Simulation summary

| Formula | Symmetry | Case | Method | Result |
|---|---|---|---|---|
| V<sub>2</sub>Si<sub>2</sub>O<sub>7</sub> | Fd-3m, no. 227 | at 300 K | r²SCAN+U | median mean free path Λ of thermal energy carriers 2.8 nm; median group speed of heat-conducting phonon modes 4.5 km/s; τ<sub>median</sub> of heat-conducting phonons 0.98 ps |
| Sr<sub>3</sub>CaRhO<sub>6</sub> | R-3c, no. 167 | - | r²SCAN | one-dimensional rms displacement of Sr atoms at 0 K 0.039 angstrom; one-dimensional rms displacement of Ca atoms at 0 K 0.044 angstrom; one-dimensional rms displacement of Rh atoms at 0 K 0.030 angstrom; one-dimensional rms displacement of O atoms at 0 K 0.057 angstrom |
| Na<sub>4</sub>Cd<sub>2</sub>Si<sub>3</sub>O<sub>10</sub> | C2/c, no. 15 | at 600 K | r²SCAN | phonon frequency below which 50% of the heat is carried 49 cm-1; phonon frequency below which 90% of the heat is carried 207 cm-1 |
| InTe | R3m, no. 160 | - | HSE06+SOC | ratio of electrical conductivity to relaxation time at 600 K without doping 0.00070 ×10¹⁸ per Ω m s; ratio of electrical conductivity to relaxation time at 900 K without doping 0.025 ×10¹⁸ per Ω m s |